r²SCAN+rVV10 run on HgIn4Te3 (space group Pmn21), (100) facet, terminated by HgIn2Te over In and, on the other side, terminated by In over 2 Te finished: surface energy averaged over both terminations = 0.43 J/m², mean direction-averaged surface stress (tensile positive) = 0.2 N/m
r²SCAN+U run on Cu3Fe4V6O24 (space group P1), (01-1) facet, terminated by O over a half layer of Cu2O2 and VO2 and, on the other side, terminated by O over a half layer of Cu2O2 and VO finished: surface energy averaged over both terminations = 0.68 J/m², offset of the empty surface band minimum below the bulk CBM = 0.18 eV, mean direction-averaged surface stress (tensile positive) = 1.9 N/m